Simulation summary

1. tetragonal ZnWNb6 [I4/mmm], Ga_{Zn} center, 1 in 4: DFT (r2SCAN) substitution energy -0.67 eV
2. monoclinic Ga2In4P3As3 [Pm], Si_{Ga} center (next to 1 As and 3 P), 1 in 4: PET-OMat-S (machine-learned potential) substitution energy 1.02 eV
3. triclinic Cd7S6Se [P1], Zn_{Cd} center (site 4 of 7), 1 in 14: N12 substitution energy -0.28 eV
4. tetragonal Nb7Ti [I4/mmm], Zr_{Nb} center (site 1 of 3), 1 in 28: PET-MAD-S 1.6 (machine-learned potential) substitution energy 0.37 eV
5. SnGe2Si5 [P3m1], P substituting for Si (site 4 of 10), 1 in 30: hybrid DFT (HSE06) substitution energy 0.50 eV
6. tetragonal Zn2AuBaSi [I4mm], Al_{Zn} center, 1 in 10: DFT (r2SCAN) substitution energy -0.22 eV
7. triclinic HgCd5MgTe7 [P1], Bi_{Te} center (site 5 of 7), 1 in 14: MS-PBEl (remark: doubtful: it includes the strain energy of another functional's geometry) substitution energy 1.87 eV
8. AlNb2C MAX phase [P6_3/mmc], W_{Al} center, 1 in 8: r²SCAN+SOC (remark: doubtful) substitution energy 2.21 eV
9. cubic Zn4ScCa [F-43m], Ag_{Zn} center, 1 in 16: SevenNet-l3i5 (machine-learned potential) substitution energy 0.00 eV
10. monoclinic ordered Sn0.4Si0.6 [Cm], In_{Sn} center (site 1 of 4), 1 in 12: DFT (r2SCAN) substitution energy 0.17 eV
11. skippenite (Bi2Se2Te), Pt_{Bi} center, 1 in 14: r²SCAN+D3(BJ) (remark: doubtful) substitution energy 1.22 eV
12. cubic PdLuLiGe [F-43m], Ca_{Lu} center, 1 in 8: optB88-vdW (remark: doubtful: it includes the strain energy of another functional's geometry) substitution energy 0.30 eV
13. tetragonal Al5In [P4/mmm], Si_{Al} center (site 1 of 3), 1 in 20: r²SCAN+SOC (remark: doubtful) substitution energy 0.46 eV
14. monoclinic Mo3Ti5C2N2 [C2], P_{C} center (next to 3 Mo and 3 Ti), 1 in 6: DFT (r2SCAN) substitution energy 1.76 eV
15. triclinic Y2C3N6 [P-1], Ir_{Y} center, 1 in 6: PET-MAD-S 1.6 (machine-learned potential) substitution energy 8.79 eV
16. monoclinic SiO2 [C2/m], H_{O} center (site 4 of 8), 1 in 24: vdW-DF2 (remark: doubtful: it includes the strain energy of another functional's geometry) substitution energy 6.69 eV
17. tetragonal RuMgAs [P4/nmm], Fe_{Ru} center, 1 in 8: PET-OMat-S (machine-learned potential) substitution energy 0.32 eV
18. trigonal Zn3HgCd4Se8 [P3m1], S_{Se} center (site 4 of 8), 1 in 24: DFT (r2SCAN) substitution energy -0.22 eV
19. hexagonal Zr5Ge4 [P6_3/mcm], Ti_{Zr} center (7-fold site), 1 in 20: hybrid DFT (HSE06) (remark: doubtful: it includes the strain energy of another functional's geometry) substitution energy 0.69 eV
20. tetragonal Ag3PdLa4 [P4/mmm], Li_{Ag} center (14-fold site), 1 in 12: PET-OMAD-S (machine-learned potential) substitution energy 0.60 eV
21. trigonal In3Pt2RhLa3 [P31m], Pb_{In} center, 1 in 9: hybrid DFT (HSE06) substitution energy 0.05 eV
22. L10 RhV, Mn_{V} center, 1 in 16: hybrid DFT (HSE06) substitution energy 1.76 eV
23. Ga2AlAs3 [C2], Ge substituting for As (site 2 of 3), 1 in 24: PET-OMat-S (machine-learned potential) substitution energy 1.06 eV
24. hexagonal MoTe2, Y_{Mo} center, 1 in 8: r²SCAN+rVV10 substitution energy -0.40 eV